Calculated properties

- Yb2Pd3AuSi4 (ytterbium palladium gold silicide) in P-4m2: r²SCAN Au 5d orbital occupancy per atom 9.5, mean energy of the filled gold 5d states measured from the Fermi level -5.78 eV, Si 3p orbital occupancy per atom 2.9, mean energy of the filled silicon 3p states measured from the Fermi level -3.71 eV
- MnPt3 intermetallic in Cmmm: r²SCAN Mn 3d orbital occupancy per atom 5.5, mean energy of the filled manganese 3d states measured from the Fermi level -3.19 eV, Pt 5d orbital occupancy per atom 9.0, mean energy of the filled platinum 5d states measured from the Fermi level -3.54 eV
- Rb3CaV2F9 (rubidium calcium vanadium fluoride) in P-3m1: r2SCAN+U Rb 4p orbital occupancy per atom 6.0, occupied Rb 4p band centre relative to the VBM -11.63 eV, V 3d orbital occupancy per atom 3.4, occupied V 3d band centre relative to the VBM -0.77 eV, F 2p orbital occupancy per atom 5.8, occupied F 2p band centre relative to the VBM -5.93 eV
- Pd2Pt2Au3 intermetallic in C2/m: r²SCAN Pd 4d orbital occupancy per atom 9.3, mean energy of the filled palladium 4d states measured from the Fermi level -2.30 eV, Pt 5d orbital occupancy per atom 9.1, mean energy of the filled platinum 5d states measured from the Fermi level -2.65 eV, Au 5d orbital occupancy per atom 9.7, mean energy of the filled gold 5d states measured from the Fermi level -4.11 eV